According to HSE06 hybrid DFT, BeMnO2 (space group Pna21) has a calculated band gap of 3.8 eV.
According to r2SCAN meta-GGA, Cu1 Li1 S1 (space group F-43m, No. 216) has a calculated band gap of 1.4 eV. Experimentally, Cu1 Li1 S1 (phase not stated) has an optical gap of 2.5 eV (forbidden direct transition assumed, sputtered film, optical transmission and reflection).